Compound & Symmetry & Theory & Remark & Result \\
\hline
Cs4IrO4 & I4/m, tetragonal & HSE06 & - & calculated minimum direct band gap 2.35 eV \\
Cs3TlU2Se6 & C2/m & HSE06 & - & calculated minimum direct band gap 1.72 eV \\
K2Pd3PtSe6 & R-3m, rhombohedral & r²SCAN+rVV10 & - & calculated minimum direct band gap 1.16 eV; calculated band gap in the presence of spin-orbit coupling 1.04 eV \\
Al17O21N3 & P1, triclinic & HSE06 & - & calculated minimum direct band gap 5.89 eV; calculated band gap in the presence of spin-orbit coupling 5.87 eV \\
Tl2YInI6 & R3, rhombohedral & r²SCAN+rVV10 & - & calculated minimum direct band gap 2.74 eV; calculated band gap in the presence of spin-orbit coupling 2.47 eV \\
K3GdAs2S8 & C2/c & HSE06 & - & calculated minimum direct band gap 2.89 eV \\
LiZn2GaSe4 & I-42m, tetragonal & HSE06 & - & calculated minimum direct band gap 2.75 eV; calculated band gap in the presence of spin-orbit coupling 2.62 eV; calculated min. direct gap (incl. SOC) 2.62 eV \\
KCoIO6 & P312 & HSE06 & - & calculated minimum direct band gap 3.11 eV; calculated band gap in the presence of spin-orbit coupling 3.10 eV \\
Na4NpO4(OH)3·2H2O & P-1 & HSE06 & - & calculated minimum direct band gap 3.59 eV; calculated band gap in the presence of spin-orbit coupling 3.29 eV; calculated min. direct gap (incl. SOC) 3.30 eV \\
SrZnB2O5 & C2 & GW (G0W0@r²SCAN) & - & calculated minimum direct band gap 7.23 eV; quasiparticle renormalization factor Z at the VBM 0.80; Z(CBM) 0.86; calculated band gap in the presence of spin-orbit coupling 6.69 eV; calculated min. direct gap (incl. SOC) 7.23 eV \\
MgNpCl6 & R-3, rhombohedral & HSE06 & - & calculated minimum direct band gap 3.36 eV \\
Fe4O5F3 & P-1 & HSE06 & - & calculated minimum direct band gap 1.47 eV \\
Li2BiIO6 & R-3, rhombohedral & HSE06 & - & calculated minimum direct band gap 3.61 eV; calculated band gap in the presence of spin-orbit coupling 3.00 eV; calculated min. direct gap (incl. SOC) 3.40 eV \\
Rb2WI2Cl4 & I4/mmm, tetragonal & HSE06 & - & calculated minimum direct band gap 1.40 eV \\
C13H12F3IN2 & P-1, triclinic & HSE06 & - & calculated minimum direct band gap 4.43 eV; calculated band gap in the presence of spin-orbit coupling 4.38 eV; calculated min. direct gap (incl. SOC) 4.43 eV \\
Cs2CeO3 & Cmc2_1, orthorhombic & HSE06 & - & calculated minimum direct band gap 4.05 eV; calculated band gap in the presence of spin-orbit coupling 3.92 eV; calculated min. direct gap (incl. SOC) 3.96 eV \\
KSmTe2 & R-3m & HSE06 & 4f levels left out & calculated minimum direct band gap 2.77 eV; calculated band gap in the presence of spin-orbit coupling 1.56 eV; calculated min. direct gap (incl. SOC) 2.54 eV \\
BaLaAuTe3 & P2_1/m, monoclinic & HSE06 & - & calculated minimum direct band gap 1.10 eV; calculated band gap in the presence of spin-orbit coupling 0.91 eV; calculated min. direct gap (incl. SOC) 1.02 eV \\
UHI2 & R3m & HSE06 & - & calculated minimum direct band gap 2.05 eV \\
Pr4O4(PO4)Cl & Pmn21 & HSE06 & 4f levels left out & calculated minimum direct band gap 6.14 eV \\
PaBrCl4 & Pnnm & HSE06 & - & calculated minimum direct band gap 3.92 eV; calculated band gap in the presence of spin-orbit coupling 3.65 eV; calculated min. direct gap (incl. SOC) 3.66 eV \\
C24H32O5 & P1, triclinic & r²SCAN+rVV10 & - & calculated minimum direct band gap 3.60 eV \\
MgGa2SnO6 & R3, rhombohedral & HSE06 & - & calculated minimum direct band gap 4.48 eV; calculated band gap in the presence of spin-orbit coupling 4.30 eV; calculated min. direct gap (incl. SOC) 4.48 eV \\
CsNiPaTe3 & P2_1/m, monoclinic & HSE06 & - & calculated minimum direct band gap 0.89 eV \\
BaSrCdBiAs & Cmc2_1, orthorhombic & HSE06 & - & calculated minimum direct band gap 0.59 eV; calculated band gap in the presence of spin-orbit coupling 0.32 eV; calculated min. direct gap (incl. SOC) 0.34 eV \\
Na3CeEr2S6 & C2/m & r2SCAN & 4f levels left out & calculated minimum direct band gap 0.86 eV \\
BaBi2Ga2O7 & C2, monoclinic & HSE06 & - & calculated minimum direct band gap 4.24 eV; calculated band gap in the presence of spin-orbit coupling 4.04 eV; calculated min. direct gap (incl. SOC) 4.12 eV \\
C16H13N3O3 & R3, rhombohedral & HSE06 & - & calculated minimum direct band gap 3.81 eV; calculated band gap in the presence of spin-orbit coupling 3.81 eV \\
mixed-valence perovskite CsAuCl3 & - & GW (G0W0@r²SCAN) & - & calculated minimum direct band gap 1.18 eV; quasiparticle renormalization factor Z at the VBM 0.69; Z(CBM) 0.69; calculated band gap in the presence of spin-orbit coupling 1.11 eV; calculated min. direct gap (incl. SOC) 1.15 eV \\
FeInF3 & I4/mcm, tetragonal & r²SCAN+U & - & calculated minimum direct band gap 2.34 eV \\
Rb3Pr2YSe6 & C2/m, monoclinic & HSE06 & 4f levels left out & calculated minimum direct band gap 3.08 eV \\
CaNiAs2O7 & P2_1/c, monoclinic & HSE06 & - & calculated minimum direct band gap 4.83 eV \\